Calculated properties

Compound & Symmetry & System & Functional & Remark & Result & lab value \\
\hline
tetragonal barium gallium tantalum oxide (Ba₂GaTaO₆) & P4/mmm, #123 & - & TPSS & - & volume per atom 13.4 Å3/atom & - \\
Ni3SO6 & R3 & +0.75% biaxial strain in the (0001) plane & PBE & not the ground state & largest atomic spin magnetic moment 1.579 μ_B; energy relative to the unstrained structure 1.223 meV per atom; mean in-plane normal stress in the tension-positive convention 2.662 GPa & - \\
TiIrNi2Si8 & Cmmm & - & revPBE & - & DOS near EF (about ±0.4 eV) 0.330 states/eV per atom & - \\
In2AlAsSb2 & Imm2 & at 1.5 GPa & PBE & - & volume per atom 30.7 Å3/atom & - \\
tetragonal perovskite lead titanium oxide & - & [110] axis strained uniaxially by +2.4% & PBEsol & doubtful & uniaxial stress (tension positive) 4.468 GPa & - \\
beta-carborundum & - & [110] axis strained by +1.5%, remaining dimensions unchanged & r2SCAN & - & hole effective mass mh* harmonically averaged over directions 0.456 m_e & unstrained SiC (3C, F-43m): hole mass 0.45 m_e \\
orthorhombic Cd₃Zn₃C₂Se₂ & Cmm2, #35 & lattice parameters set to Cd₃Zn₃C₂Te₂ values & LDA & - & DOS near EF (about ±0.2 eV) 0.218 states/eV per atom & - \\
normal spinel dimagnesium titanate & - & at 2.5 gigapascals & GLLB-SC & - & calculated direct gap Eg,dir 7.191 eV & - \\
tetragonal intermetallic In₅Bi₃ & I4/mcm, #140 & at 1 gigapascals & r2SCAN & - & a 8.362 Å; lattice constant c 12.96 Å; ρ 8.806 g/cm³; average nearest-neighbor distance ⟨dNN⟩ 3.186 Å; minimum first-shell distance around In 3.159 Å; first-shell In bond distance (max.) 3.862 Å & In5Bi3 (tetragonal, I4/mcm) at ambient pressure: a = 8.544, c = 12.68 Å \\
tetragonal Al₃PAs₂ & I4̄m2, #119 & - & LAK & - & B0 78 GPa & - \\
tetragonal potassium tantalum oxide (K₃TaO₈) & I4̄2m, #121 & (001) biaxial strain, ε = -0.75% & PBEsol & - & me* 1.49 m_e & - \\
orthorhombic ordered W₀.₅Mo₀.₅ & Cmme, #67 & (001) biaxial strain, ε = -0.75% & PBE & - & calculated bandgap 0.00 eV & - \\